[HSE06] barium zinc phosphide BaZnP, (010) surface slab, about 12 Å thick (on the ordered crystal's own axes): calculated direct gap E_g,dir = 0.703 eV
[SevenNet-0 (machine-learned potential)] tetragonal WGe₂ (tungsten digermanide) (I4/mmm), substitutional Sn on the W site, 1 in 9: substitutional energy = 1.94 eV
[MACE-MPA-0 (machine-learned potential)] monoclinic In₃BNP₃ (Cm): V/N = 19.2 Å³ per atom
[HSE06] ZnEuSbF, (100) surface slab, about 8 Å thick, with P for the outermost Sb: net magnetic moment μ = 1.75 μB/atom
[r2SCAN] monoclinic lanthanum aluminum tantalum oxide LaAlTa₂O₈ (Cm), neutral vacancy on the Ta sublattice (site 2 of 2), 48-atom cell: average outward displacement of the defect's nearest neighbors = -0.135 Å, maximum host-atom displacement Δr_max = 1.561 Å
[PBEsol+DMFT] monoclinic vanadium tin sulfide V₂Sn₃S₁₀ (C2/m), two-dimensional structure, 2 layers: largest local d moment surviving at long times in the paramagnet = 0.833 μB, max. d-shell μ_inst = 1.898 μB, effective mass enhancement = 1.667
[HSE06] tetragonal TiV₅Pd₂ intermetallic (P4̄m2), substitutional Ta on the Ti site, 1 in 4: mean density of states in a window of roughly ±0.4 eV centred on E_F = 0.796 states/eV per atom
[HISS+SOC] orthorhombic SnHfGe₂O₈ (100) surface (Cmmm), 9.7 Å film: calculated direct gap E_g,dir = 3.267 eV
[r2SCAN] hexagonal vanadium tungsten nitride V₂W₃N₅ (P6̄m2), neutral vacancy on the vanadium sublattice, 40-atom cell: average outward displacement of the defect's nearest neighbors = 0.070 Å, maximum host-atom displacement Δr_max = 0.134 Å
[r²SCAN+SOC] monoclinic lanthanum nitride LaN₂ (010) surface (C2/c), 4.1 Å film (remark: doubtful: it includes the strain energy of another functional's geometry): specific surface energy = 1.23 J/m²
[r2SCAN] ZrSiO4 (I41/amd), Ga substituting for Zr, 1 in 6: cell length a = 6.568 Å, length of lattice vector c = 6.018 Å, average nearest-neighbor distance at the 8-coordinate dopant site = 2.200 Å, relative change in mean atomic volume = -1.308 %
[AM05] orthorhombic barium magnesium aluminum silicide BaMgAl₂Si (Imm2): mean density of states in a window of roughly ±0.4 eV centred on E_F = 0.352 states/eV per atom
[r2SCAN] orthorhombic Ni₂B (dinickel boride) (Pnma), neutral B interstitial, 24-atom cell: maximum host-atom displacement Δr_max = 0.615 Å
[PBEsol] rhombohedral barium magnesium zinc germanide BaMg₂Zn₂Ge₂ (112̄0) surface (R3̄m), 8.9 Å film (remark: doubtful): mean density of states in a window of roughly ±0.2 eV centred on E_F = 0.469 states/eV per atom
[N12-SX] monoclinic magnesium zinc silver fluoride Mg₃ZnAg₂F₁₀ (Cm): calculated E_g = 3.83 eV
[PET-OMat-S (machine-learned potential)] orthorhombic tantalum cobalt silicide Ta₂CoSi₂ (Immm): V/N = 14.1 Å³ per atom